First-principles data

We ran WC on Ba<sub>4</sub>SrMgN<sub>2</sub>Bi<sub>2</sub> (space group Cmmm, orthorhombic) (remark: doubtful: it includes the strain energy of another functional's geometry) and found that its E<sub>form</sub> is -0.83 eV atom⁻¹.
When BeMnO<sub>2</sub> (space group I-42d, tetragonal) (same cell size and shape as BeCdO<sub>2</sub>) is calculated with HSE06, the modulus of rigidity (Hill average) is 62.67 GPa, the polycrystalline Young's modulus (Hill) is 158.6 GPa, the elastic stiffness c11 is 218.0 GPa, the elastic stiffness c12 is 70.50 GPa, the elastic stiffness c13 is 92.13 GPa and the elastic stiffness c33 is 113.8 GPa.
When NbW2Mo4 (space group C2/m) (at 16 GPa) is calculated with SOGGA, the density of states within about 0.2 eV of the Fermi energy is 0.476 states/eV per atom.
We ran mTASK on Li<sub>2</sub>CuSbS<sub>4</sub> (space group Pc, monoclinic) and found that its calculated band-gap energy is 1.69 eV.
We ran PBEsol on Ga<sub>2</sub>TeSe<sub>4</sub> (space group I4/m, tetragonal) (uniaxial strain ε = +2% along [001]) and found that its calculated band-gap energy is 1.35 eV.
When LiMgFeO<sub>3</sub> (space group Imm2, orthorhombic) (uniaxial strain ε = +0.75% along [001]) is calculated with r²SCAN, the maximum first-shell O–neighbour separation r<sub>max</sub> is 2.249 Å and the average transverse strain is -0.116 %.
We ran r²SCAN on KCo<sub>2</sub>Se<sub>2</sub> (space group I4/mmm, tetragonal) (remark: doubtful: it relaxed to a cell whose proportions differ from the given one's by over 8%) and found that its total magnetic moment per atom is 0.99 μ_B/atom.
We ran Stillinger-Weber (force field) on Cd<sub>3</sub>STe<sub>2</sub> (space group P3m1, trigonal) and found that its K<sub>0</sub> is 48 GPa.